First-principles data

Au₂Cu₅Ge (I4/mmm) was studied in r2SCAN meta-GGA, where its n(Cu 3d) per atom summed over filled states equals 9.8, its occupied Cu 3d band center relative to the Fermi level equals -3.09 eV, its n(Au 5d) per atom summed over filled states equals 9.7, its occupied Au 5d band center relative to the Fermi level equals -4.76 eV, its n(Ge 4s) per atom summed over filled states equals 1.6 and its occupied Ge 4s band center relative to the Fermi level equals -9.25 eV. AuRh₂Nb₃ (P4/mmm) was studied in r2SCAN meta-GGA, where its n(Nb 4d) per atom summed over filled states equals 4.2, its occupied Nb 4d band center relative to the Fermi level equals -2.33 eV, its n(Rh 4d) per atom summed over filled states equals 8.2, its occupied Rh 4d band center relative to the Fermi level equals -3.02 eV, its n(Au 5d) per atom summed over filled states equals 9.5 and its occupied Au 5d band center relative to the Fermi level equals -5.35 eV. ZnIrHf (Cmcm) was studied in r2SCAN meta-GGA, where its n(Hf 5d) per atom summed over filled states equals 3.1, its occupied Hf 5d band center relative to the Fermi level equals -2.74 eV, its n(Ir 5d) per atom summed over filled states equals 8.1, its occupied Ir 5d band center relative to the Fermi level equals -3.08 eV, its n(Zn 3d) per atom summed over filled states equals 9.9 and its occupied Zn 3d band center relative to the Fermi level equals -7.58 eV. Within r2SCAN meta-GGA, Sc2MnPtC (P4/mmm) is found to have a n(Sc 3d) per atom summed over filled states of 1.8, an occupied Sc 3d band center relative to the Fermi level of -2.53 eV, a n(Mn 3d) per atom summed over filled states of 5.5, an occupied Mn 3d band center relative to the Fermi level of -3.03 eV, a n(Pt 5d) per atom summed over filled states of 9.1 and an occupied Pt 5d band center relative to the Fermi level of -3.22 eV. Within r2SCAN meta-GGA, CoSc₂As₂ (P6₃/mmc) is found to have a n(As 4p) per atom summed over filled states of 4.1 and an occupied As 4p band center relative to the Fermi level of -3.57 eV. Within r²SCAN+U+rVV10, C4H14Br2N2NiO6 (P21/c) is found to have a n(N 2p) per atom summed over filled states of 3.8, an occupied N 2p band center relative to the valence band maximum of -7.81 eV, a n(H 1s) per atom summed over filled states of 0.5, an occupied H 1s band center relative to the valence band maximum of -6.63 eV, a n(Ni 3d) per atom summed over filled states of 8.2 and an occupied Ni 3d band center relative to the valence band maximum of -2.09 eV. beta-Pb3(PO4)2 (R-3m) was studied in r²SCAN+rVV10, where its n(O 2p) per atom summed over filled states equals 5.0 and its occupied O 2p band center relative to the valence band maximum equals -2.94 eV. Within r²SCAN+rVV10, V₂CrNa₃Te₆ (C2/m) is found to have a n(Te 5p) per atom summed over filled states of 4.7 and an occupied Te 5p band center relative to the Fermi level of -2.57 eV. Within r2SCAN meta-GGA, Ba2AuZn3In4 (P-4m2) is found to have a n(Ba 5p) per atom summed over filled states of 6.0, an occupied Ba 5p band center relative to the Fermi level of -13.65 eV, a n(Au 5d) per atom summed over filled states of 9.7, an occupied Au 5d band center relative to the Fermi level of -4.60 eV, a n(Zn 3d) per atom summed over filled states of 10 and an occupied Zn 3d band center relative to the Fermi level of -7.37 eV. Co₂ScGe₄ (Pnma) was studied in r2SCAN meta-GGA, where its n(Ge 4p) per atom summed over filled states equals 2.8 and its occupied Ge 4p band center relative to the Fermi level equals -4.18 eV. Sn₃ZnHf₅ (P6₃/mcm) was studied in r2SCAN meta-GGA, where its n(Hf 5d) per atom summed over filled states equals 3.3, its occupied Hf 5d band center relative to the Fermi level equals -1.87 eV, its n(Zn 3d) per atom summed over filled states equals 9.9, its occupied Zn 3d band center relative to the Fermi level equals -7.38 eV, its n(Sn 5s) per atom summed over filled states equals 1.3 and its occupied Sn 5s band center relative to the Fermi level equals -8.04 eV. NpCs₂Cl₄F₂ (I4/mmm) was studied in r²SCAN+U, where its n(Cs 5p) per atom summed over filled states equals 6.0, its occupied Cs 5p band center relative to the valence band maximum equals -6.72 eV, its n(Np 6d) per atom summed over filled states equals 1.5, its occupied Np 6d band center relative to the valence band maximum equals -3.10 eV, its n(Np 5f) per atom summed over filled states equals 3.7 and its occupied Np 5f band center relative to the valence band maximum equals -0.74 eV. Within r2SCAN meta-GGA, Pd4CuSb (C2/m) is found to have a n(Pd 4d) per atom summed over filled states of 9.4, an occupied Pd 4d band center relative to the Fermi level of -2.85 eV, a n(Cu 3d) per atom summed over filled states of 9.8, an occupied Cu 3d band center relative to the Fermi level of -2.47 eV, a n(Sb 5s) per atom summed over filled states of 1.6 and an occupied Sb 5s band center relative to the Fermi level of -10.26 eV. Within r²SCAN+rVV10, K2PtTeSe (Imm2) is found to have a n(Te 5p) per atom summed over filled states of 4.7, an occupied Te 5p band center relative to the valence band maximum of -2.40 eV, a n(Se 4p) per atom summed over filled states of 4.8 and an occupied Se 4p band center relative to the valence band maximum of -2.47 eV. V₆PbO₁₁ (Cc) was studied in r²SCAN+U, where its n(O 2p) per atom summed over filled states equals 5.0 and its occupied O 2p band center relative to the valence band maximum equals -4.58 eV. SnU₂Rb₂Se₆ (C2/m) was studied in r²SCAN+rVV10, where its n(Rb 4p) per atom summed over filled states equals 6.0, its occupied Rb 4p band center relative to the Fermi level equals -11.68 eV, its n(U 6d) per atom summed over filled states equals 2.4, its n(U 5f) per atom summed over filled states equals 2.9, its occupied U 5f band center relative to the Fermi level equals -1.02 eV and its n(Sn 5s) per atom summed over filled states equals 1.9. Au₁₀Cu₂La (Fmmm) was studied in r2SCAN meta-GGA, where its n(La 5d) per atom summed over filled states equals 2.1, its occupied La 5d band center relative to the Fermi level equals -3.59 eV, its n(La 4f) per atom summed over filled states equals 0.2, its occupied La 4f band center relative to the Fermi level equals -2.71 eV, its n(Cu 3d) per atom summed over filled states equals 9.8 and its occupied Cu 3d band center relative to the Fermi level equals -2.63 eV. Within r2SCAN meta-GGA, ordered PbZr₀.₇₅Ti₀.₂₅O₃ (P1) is found to have a n(Ti 3d) per atom summed over filled states of 1.9, an occupied Ti 3d band center relative to the valence band maximum of -3.18 eV, a n(O 2p) per atom summed over filled states of 4.9 and an occupied O 2p band center relative to the valence band maximum of -2.29 eV. Within r2SCAN meta-GGA, FeLa₂Ge₂ (C2/m) is found to have a n(Ge 4s) per atom summed over filled states of 1.4, an occupied Ge 4s band center relative to the Fermi level of -8.46 eV, a n(Ge 4p) per atom summed over filled states of 3.0 and an occupied Ge 4p band center relative to the Fermi level of -2.31 eV. Within r2SCAN meta-GGA, Y8C3OS4 (R-3m) is found to have a n(Y 4d) per atom summed over filled states of 1.8, an occupied Y 4d band center relative to the Fermi level of -3.42 eV, a n(C 2p) per atom summed over filled states of 3.4, an occupied C 2p band center relative to the Fermi level of -2.18 eV, a n(O 2p) per atom summed over filled states of 5.0 and an occupied O 2p band center relative to the Fermi level of -5.61 eV. Within r²SCAN+rVV10, C27H24FeN2 (P1) is found to have a n(N 2p) per atom summed over filled states of 3.3, an occupied N 2p band center relative to the valence band maximum of -4.44 eV, a n(H 1s) per atom summed over filled states of 0.7, an occupied H 1s band center relative to the valence band maximum of -6.62 eV, a n(Fe 3d) per atom summed over filled states of 6.7 and an occupied Fe 3d band center relative to the valence band maximum of -0.62 eV. Within r2SCAN meta-GGA, GaIrSr₄ (C2/c) is found to have a n(Ir 5d) per atom summed over filled states of 8.8, an occupied Ir 5d band center relative to the Fermi level of -1.97 eV, a n(Ga 4s) per atom summed over filled states of 1.7, an occupied Ga 4s band center relative to the Fermi level of -5.64 eV, a n(Ga 4p) per atom summed over filled states of 3.4 and an occupied Ga 4p band center relative to the Fermi level of -0.87 eV. Within r2SCAN meta-GGA, NiIr2Pt (Pmm2) is found to have a n(Ni 3d) per atom summed over filled states of 8.8, an occupied Ni 3d band center relative to the Fermi level of -1.88 eV, a n(Ir 5d) per atom summed over filled states of 7.8, an occupied Ir 5d band center relative to the Fermi level of -3.91 eV, a n(Pt 5d) per atom summed over filled states of 8.9 and an occupied Pt 5d band center relative to the Fermi level of -4.07 eV. Ga₅RhTi (P4/mmm) was studied in r2SCAN meta-GGA, where its n(Ti 3d) per atom summed over filled states equals 3.0, its occupied Ti 3d band center relative to the Fermi level equals -2.15 eV, its n(Rh 4d) per atom summed over filled states equals 8.4, its occupied Rh 4d band center relative to the Fermi level equals -3.45 eV, its n(Ga 4s) per atom summed over filled states equals 1.0 and its occupied Ga 4s band center relative to the Fermi level equals -7.22 eV. Ru₃PtY₂Ba₆O₁₈ (P3m1) was studied in r2SCAN meta-GGA, where its n(Ru 4d) per atom summed over filled states equals 5.6, its occupied Ru 4d band center relative to the valence band maximum equals -4.55 eV, its n(O 2p) per atom summed over filled states equals 5.0 and its occupied O 2p band center relative to the valence band maximum equals -3.39 eV. Within r2SCAN meta-GGA, CrMn2InN (P4/mmm) is found to have a n(In 5p) per atom summed over filled states of 2.7, an occupied In 5p band center relative to the Fermi level of -3.31 eV, a n(N 2p) per atom summed over filled states of 4.3 and an occupied N 2p band center relative to the Fermi level of -5.92 eV. Within r2SCAN meta-GGA, Rh₉Y₂La (R3̄m) is found to have a n(La 5d) per atom summed over filled states of 2.1, an occupied La 5d band center relative to the Fermi level of -2.71 eV, a n(La 4f) per atom summed over filled states of 0.2, an occupied La 4f band center relative to the Fermi level of -1.83 eV, a n(Y 4d) per atom summed over filled states of 1.9 and an occupied Y 4d band center relative to the Fermi level of -2.37 eV. Sn₃MgSc₂ (C2/c) was studied in r2SCAN meta-GGA, where its n(Sc 3d) per atom summed over filled states equals 1.9, its occupied Sc 3d band center relative to the Fermi level equals -1.56 eV, its n(Sn 5s) per atom summed over filled states equals 1.5, its occupied Sn 5s band center relative to the Fermi level equals -7.27 eV, its n(Sn 5p) per atom summed over filled states equals 3.1 and its occupied Sn 5p band center relative to the Fermi level equals -2.60 eV. In₃Ru₂Ce₂ (Pnma) was studied in r2SCAN meta-GGA, where its n(Ce 5d) per atom summed over filled states equals 2.3, its occupied Ce 5d band center relative to the Fermi level equals -2.54 eV, its n(Ce 4f) per atom summed over filled states equals 1.2, its occupied Ce 4f band center relative to the Fermi level equals -0.98 eV, its n(Ru 4d) per atom summed over filled states equals 7.3 and its occupied Ru 4d band center relative to the Fermi level equals -2.17 eV. Ba₄SbP₂ (I4̄2d) was studied in r²SCAN+rVV10, where its n(P 3p) per atom summed over filled states equals 4.8 and its occupied P 3p band center relative to the Fermi level equals -0.74 eV. ordered Mg₀.₅Zn₀.₅Te (P4̄m2) was studied in r²SCAN+rVV10, where its n(Zn 3d) per atom summed over filled states equals 10, its occupied Zn 3d band center relative to the valence band maximum equals -6.51 eV, its n(Te 5s) per atom summed over filled states equals 1.9, its occupied Te 5s band center relative to the valence band maximum equals -10.53 eV, its n(Te 5p) per atom summed over filled states equals 5.2 and its occupied Te 5p band center relative to the valence band maximum equals -1.87 eV. ZnAgCa₃ (P2₁/m) was studied in r2SCAN meta-GGA, where its n(Ag 4d) per atom summed over filled states equals 9.9, its occupied Ag 4d band center relative to the Fermi level equals -5.03 eV, its n(Zn 3d) per atom summed over filled states equals 10 and its occupied Zn 3d band center relative to the Fermi level equals -7.41 eV.